First-principles data

When the Ge-H bond of GeH3-H oxidized by aqueous H2O2 in the presence of F⁻ (3 further explicit waters, etchant at 1 mol/L, its parts already together, one-step oxidation) is calculated with PBE0-D3(BJ)/SMD//B3LYP-D4 (remark: this method missed its lab check), the complexation free energy at 25 °C (reactant complex minus separated reactants) is 17.3 kJ/mol, the Gibbs energy of the transition state relative to the separated reactants (Ge-O forms, H-O forms, Ge-H breaks, O-O breaks and H transfer, 25 °C) is 153.4 kJ/mol and the Gibbs energy ΔG of the post-reactive complex relative to the reactants at infinite separation (25 °C) is -335.2 kJ/mol. When cleavage on the (111) plane of PbSe [Fm-3m] (cut between atomic planes 1.78 Å apart, with Se outermost on one side and Pb on the other) is calculated with r2SCAN meta-GGA, the broken-bond density is 18.1 per nm² and the longitudinal elastic constant normal to the plane is 76 GPa. We ran HSE06 hybrid DFT on phosphorus substituting for silicon with added hydrogen close to the interface of SiO2 with the (0001) and (000-1) faces of 4H-SiC (3.2 Å into the 4H-SiC from interface 1, the Si face, (0001), of 4H-SiC against SiO2) (remark: one site in one model; a metastable level; this method missed its lab check) and found that its defect level (+1/0) above E_V of 4H-SiC is 1.32 eV. When a surface N atom (bonded to 3 Si, and to Ti of the adsorbate; 0.1 Å below the adsorbate-free surface's top heavy atom) beside intact adsorbed Ti(NMe2)4 on bare (0001)-oriented β-Si3N4 surface (coverage 0.67 per nm²) is calculated with r²SCAN+rVV10 (remark: the surface is metastable, as it has a lower form; at best metastable, as a reacted form is lower), the length of the shortest nitrogen–silicon bond is 1.81 Å, the max. N-Si bond distance is 1.82 Å and the N(surface)-Ti(adsorbate) bond distance is 2.05 Å. When a Mo-on-Ta substitution (MoTa) in Ta5N6 [P63/mcm, No. 193] (the lowest of the inequivalent sites) is calculated with r2SCAN meta-GGA (remark: not checked against measurements; the ideal crystal is unstable in this method), the solution energy of Mo relative to bulk Mo and bulk Ta is 1.17 eV. We ran r²SCAN+rVV10//rev-vdW-DF2 on NO-covered Ir(100) (1.19 nm² cell) and found that its integral adsorption energy per adsorbate at 0.8 nm⁻² (negative if bound) is -2.65 eV, its integral adsorption energy per adsorbate at 3.4 nm⁻² (negative if bound) is -2.69 eV, its integral adsorption energy per adsorbate at 5.0 nm⁻² (negative if bound) is -2.65 eV, its integral adsorption energy per adsorbate at 6.7 nm⁻² (negative if bound) is -2.63 eV, its integral adsorption energy per adsorbate at 8.4 nm⁻² (negative if bound) is -2.59 eV and its integral adsorption energy per adsorbate at 10.1 nm⁻² (negative if bound) is -2.56 eV. When a polar o-phase (Pca21) Hf0.5Zr0.5O2 (101) film with 8 layers of metal ions and vacuum on both sides (polar axis c, Hf and Zr in alternate planes, with 3 HF taken up on each face per 37 Å² cell) is calculated with r²SCAN+rVV10 (remark: not checked against measurements; it may have no barrier to the lower form; only metastable), the effective coordination number (ECN) in cation layer 7, counting from the positively polarised face is 6.7 and the effective coordination number (ECN) in cation layer 8, counting from the positively polarised face is 6.3. We ran r²SCAN molecular dynamics on the recoil ejection of GeH from the surface of Ge(100)-(2×1):H with one H per dimer Ge atom (kick 25° from the outward normal at a random open azimuth to the group GeH as a whole, which has 3 Ge-Ge bonds to the surface and whose Ge lies 1.45 Å below the highest atom, 1.28 nm² cell at 0 K, one trajectory after a recoil of 7.703 eV) and found that its GeH displacement along the outward normal at t = 13.2 fs is 0.52 Å, its GeH displacement along the outward normal at t = 28.33 fs is 1.04 Å, its GeH displacement along the outward normal at t = 45.68 fs is 1.51 Å, its GeH displacement along the outward normal at t = 69.37 fs is 2.02 Å, its GeH displacement along the outward normal at t = 99.1 fs is 2.51 Å and its GeH displacement along the outward normal at t = 134.16 fs is 3.01 Å. When the band of the antisymmetric N-H stretch of weakly hydrogen-bonded NH2 bonded to N (one mode per cell) at the reacting site after the step O-MoCl4* + N2H4 → O-MoCl3(NHNH2)* + HCl (earlier: MoCl5 binds at O-H and loses Cl as HCl) on α-cristobalite SiO2(101) surface with 4.9 single silanol groups per nm² (1.6 nm² cell) is calculated with r²SCAN+rVV10 (remark: such values missed their lab check in r2SCAN+rVV10; the product may have lower forms), the harmonic frequency ω is 3591 cm⁻¹ and the ν̃_harm with H replaced by ²H is 2665 cm⁻¹. We ran DFT (PBEsol) on the band of the C-H stretch of CH bonded to three Si (one mode per cell) at the reacting site before the step Cl* + H* → HCl(g) (at the two atoms of one dimer (Si-Cl and C-H)) on otherwise clean Si(001)-2×1 (2.4 nm² cell) and found that its harmonic frequency ω is 2937 cm⁻¹. When SiH2Cl2 adsorbed on hydroxylated tetragonal SrTiO3(001), SrO-terminated, with 3.3 OH bridging two Sr and 3.3 lattice OH per nm² (coverage 0.83 per nm², reacted: split into SiH2Cl (on O and Sr) and Cl (on Sr), 1 Si-Cl bond opened) is calculated with RPBE-D3//r²SCAN+rVV10 (remark: not checked against measurements; the real surface's reconstruction is left out; the surface is metastable, as it has a lower form; other products may be lower), the reaction energy for chemisorption from the gas, with reaction at the surface (negative = exothermic) is -2.10 eV. When the O atom (of those within 4 Å) whose 1s level changes most at interstitial H (charge -1) in a-In-Zn-O (cation ratio In:Zn = 1:1) is calculated with r²SCAN ΔSCF (remark: not checked against measurements; a learned potential made the glass; without the cell's charged background, about 0.2 eV higher per unit of positive charge; some sites may ionize in a larger cell; some sites aren't minima in HSE06; some sites include a lasting rearrangement of the glass; most sites probably have a lower form), the ΔE_B(O 1s) averaged over the 7 sites with a first coordination shell of 1 In and 3 Zn, measured from the mean O value in the film without defects is -0.06 eV. We ran DFT (PBEsol) on a W-site vacancy (VW) in tungsten disilicide [I4/mmm, No. 139] (remark: the same calculation in r2SCAN missed its lab check on diffusion in compounds; may not be converged with the cell's size) and found that its effective E_f of the defect in stoichiometric material at 300 °C is 2.00 eV. We ran ωB97M-V//r²SCAN+rVV10 on the ligand transfer F* + BCl3 → Cl* + BFCl2, which hands Cl to a top La atom (originally bonded to 9 F; already with 1 Cl in place of as many F) on LaF3(0001) surface (1.33 nm² cell) (remark: not checked against measurements; other bonds change too) and found that its ΔE_rxn (separated reactants → separated products) is -0.78 eV, its reaction energy with products still adsorbed, relative to the separated reactants is -1.20 eV and its product desorption energy is 0.42 eV. We ran r²SCAN+rVV10 on a surface Al atom (bonded to 6 Al, and to F of the adsorbate; 0.3 Å above the adsorbate-free surface's top heavy atom) beside reacted MoF6 (split into F4Mo (on Al) and 2 × F (on Al)) on pristine Al(111) (coverage 0.91 per nm²) (remark: other products may be lower) and found that its shortest Al-Al bond distance is 2.80 Å, its longest Al–Al bond length is 2.89 Å and its Al(surface)-F(adsorbate) bond distance is 1.68 Å. We ran optB88-vdW//rev-vdW-DF2 on adsorbed CH2CCHCCH on Sc–Si-terminated ScSi(010) (lattice constants ordered c < a < b) (remark: the same calculation in rev-vdW-DF2 missed its lab check) and found that its adsorption energy E_ads (negative = bound) is -3.62 eV and its formation energy relative to CH4(g) and H2(g) is 5.62 eV. When an O atom (neighbours In at 2.10 Å (which has 5 O), In at 2.11 Å (5 O), In at 2.14 Å (5 O); 2.44 Å from the defect) at an O vacancy holding two H (charge 0; as two H on metals; the missing O was bonded to 4 In; nearest metals In at 2.1 Å, In at 2.3 Å, In at 2.4 Å, In at 2.8 Å and Zn at 3.7 Å) in a-In-Zn-O (cation ratio In:Zn = 2:1) is calculated with HSE06 ΔSCF on r²SCAN geometries (remark: not checked against measurements; a learned potential made the glass), the O 1s chemical shift in binding energy, referenced to the average of all O sites in the defect-free film is -0.26 eV. We ran PBEsol on r²SCAN geometries on amorphous Ru50Ti50 with one Ru atom replaced by Zr (mean over sites) (remark: the same calculation in r2SCAN missed its lab check; a learned potential made the glass; only 1 site gave a value; sites were chosen for an easy hop of the host's atom) and found that its activation energy of the vacancy hop relative to that of Ru itself (difference in barriers minus vacancy binding) is -0.51 eV. When the aqueous reaction HOCl + H16OSi10 (SMILES O[SiH]1[SiH]2[SiH2][SiH]3[SiH2][SiH]([SiH2]2)[SiH2][SiH]1[SiH2]3) → HCl + H16O2Si10 (SMILES O[SiH]1O[SiH]2[SiH2][SiH]3[SiH2][SiH]([SiH2]2)[SiH2][SiH]1[SiH2]3) (undissociated molecules at 1 mol/L in pure water, no explicit solvent) is calculated with LC-ωPBE-D3(BJ)/SMD//B3LYP-D4 (remark: checked against only a few measurements), the ΔG of reaction (25 °C) is -406.7 kJ/mol. We ran PBEsol on r²SCAN+rVV10 geometries on a polar o-phase (Pca21) Hf0.5Zr0.5O2 (111) film with 6 layers of metal ions and vacuum on both sides (polar axis c, Hf and Zr in alternate planes, with 1 × (OH⁻ added on the positive face and H⁺ added on the negative face), doped with 1 Ge for Hf per 45 Å² cell, dopants in the middle layers) (remark: not checked against measurements) and found that its solution energy E_sol of Ge from rutile-type GeO2, with release of monoclinic HfO2 is 1.021 eV per Ge. When a B-on-Be substitution (BBe) in wurtzite beryllia [P63mc, No. 186] (net spin 1 μB at charge -2 and 0 μB at charge -3, in a metastable form at charge -2) is calculated with HSE06 hybrid DFT (remark: one charge is never the lowest (negative U)), the trap level E_t − E_v (-2/-3) is 7.86 eV and the trap depth E_c − E_t (-2/-3) is 1.70 eV. We ran LAK on r²SCAN geometries on an O atom (bonded to 3 Ga; 3.08 Å from the defect) at interstitial H (charge -1; as a hydroxyl; nearest metals Ga at 2.2 Å, Ga at 2.4 Å, In at 2.7 Å, In at 3.0 Å and Ga at 3.2 Å) in a-In-Ga-O (cation ratio In:Ga = 1:5) (remark: such values missed their lab check; a learned potential made the glass; metals trap two of the electrons, and in HSE06 such forms are almost never as stable as charge +1; includes a lasting rearrangement of the glass) and found that its C_Q(¹⁷O) is 5.90 MHz. We ran r2SCAN meta-GGA on an O atom (bonded to 2 In and 3 Zn; to 2 In and 2 Zn without the defect; 2.76 Å from the defect) at an O vacancy holding one H (charge -1; as H on metal; the missing O was bonded to 1 In and 3 Zn; nearest metals Zn at 1.3 Å, In at 2.0 Å, Zn at 2.1 Å, Zn at 2.3 Å and Zn at 3.1 Å) in a-In-Zn-O (cation ratio In:Zn = 1:3) (remark: not checked against measurements; a learned potential made the glass; it may ionize in a larger cell; metals trap two of the electrons, and in HSE06 such forms are almost never as stable as charge +1; without the cell's charged background, about 0.2 eV higher per unit of positive charge; with the core hole its sign may differ) and found that its initial-state O 1s core-level binding energy shift relative to the O average in the defect-free film is 0.39 eV and its initial-state chemical shift of the O 1s XPS binding energy from the same atom's defect-free value is 0.34 eV. We ran r2SCAN meta-GGA on one Co atom inserted into an a-C:H network containing 36% hydrogen (charge +1, Fermi level at mid-gap, mean over cells' lowest sites) (remark: not checked against measurements; the glass is a bond-switching model) and found that its dissolution energy relative to bulk Co is 2.31 eV and its formation energy with μ_Co set to the energy of an isolated Co atom is -2.31 eV.